Simulation summary

crystal	space group	functional	remark	formation energy from the elements [eV per atom]	expt.
SrCs2Cl4	I4/mmm	PBEsol+D3	-	-2.6	-
Al9Sc2Zr	P-3m1	revTPSS	-	-0.5	-
In2CO	R-3m	BEEF-vdW	-	0.0	-
SnGeSe4	P-42c	PET-OMat-S (machine-learned potential)	-	-0.3	-
HgNa2SiSe4	I-42m	PBEsol+D3(BJ)	-	-0.6	-
Au5Hf	P-62m	revTPSS	-	-0.3	-
Sc3HF2Br3I3	Cm	vdW-DF2	-	-2.1	-
K2PtCl6-type HfRb2Cl6	-	HSE06	-	-2.1	-
Ge3Pb3C2	R3m	BEEF-vdW	-	0.6	-
AlIn5As6	R3	MS-B86bl	doubtful: it includes the strain energy of another functional's geometry	-0.3	-
Mg3BeS3Se	R3m	PBEsol	-	-1.2	-
InTaF6	Fm-3m	PBEsol	-	-2.9	-
ordered Mg0.2Zn0.8S0.2Se0.8	R3m	vdW-DF2	-	-0.9	-
TiZnF6	P-1	r2SCAN	doubtful: it includes the strain energy of another functional's geometry	-3.3	-
NbTa5C3	Cm	mBEEF	-	-0.6	-
Sn2Pt2La	I4/mmm	r2SCAN	-	-0.9	-
Au2MgSiSe4	Pmn21	LDA	doubtful: it includes the strain energy of another functional's geometry	-0.4	-
FeB-type HfSi	-	r2SCAN	-	-0.9	formation enthalpy = -34 kcal/mol (298 K, listed as formation energy)
CuYOTe	P4/nmm	vdW-DF2	-	-2.0	-
Rh2HfSc	Fm-3m	RPA@r2SCAN	-	-0.9	-
Al2LaBaGe2	P-3m1	WC	doubtful: it includes the strain energy of another functional's geometry	-0.6	-
CaAgI2Br	C2	PBEsol+D3(BJ)	-	-1.5	-
Bi2AsSeS	C2/m	LDA	-	-0.2	-
Ga2In2NP2As	Pmm2	optB88-vdW	doubtful: it includes the strain energy of another functional's geometry	-0.2	-
CaZnSn	F-43m	WC	-	-0.5	-
InLuCsF7	Amm2	SOGGA	-	-3.2	-
ZnPt2Rh	P4/mmm	optB88-vdW	-	-0.3	-
ordered WS1.5Se0.5	Imm2	mBEEF	doubtful: it includes the strain energy of another functional's geometry	-0.5	-
Cd7S4Te2Se	Imm2	HSE06	-	-0.7	-
YHf2Rh3	P4/mmm	LDA	-	-0.9	-
ordered ScIn0.5Ga0.5O3	P-3m1	MACE-MPA-0+D3(BJ) (machine-learned potential)	-	-2.7	-
LaLiTe2	R-3m	rSCAN	doubtful: it includes the strain energy of another functional's geometry	-1.6	-